First-principles data

[DFT-PBEsol] rhombohedral Sr₂PtRh₃ (space group R3̄m): mean atomic volume = 19 Å3/atom